Computed values

At the r²SCAN-D4//ωB97X-D3(BJ) level, the gas-phase dissociative ionization e⁻ + ZrCp2Cl2 → ZrCpCl2⁺ + Cp + 2 e⁻ (remark: not checked against measurements) shows a thermodynamic energy threshold E_thr at 0 K of 10.43 eV.
At the PBE0-D3(BJ)//ωB97X-D3(BJ) level, electron-impact dissociative attachment of CF2ClBr gas forming CF2Br and Cl⁻ (remark: not checked against measurements) shows a thermodynamic energy threshold E_thr at 0 K of -0.18 eV.